We ran DFT-r2SCAN on a Va$_{\mathrm{B}}$ center in cubic BAs (in its lowest form at each charge) (remark: not checked against measurements) and found that its P$_{min}$ (q = -2, E$_{F}$ at VBM), lowest principal value of the elastic dipole tensor P$_{ij}$ (P > 0 for expansion) is -6.5 eV, its intermediate principal value of the force dipole tensor (elastic dipole, positive for dilation of the crystal) in the -2 charge state, E$_{F}$ at the valence band top is 1.1 eV and its largest elastic dipole eigenvalue at charge -2, Fermi energy at the valence-band maximum (positive if the lattice expands) is 1.1 eV.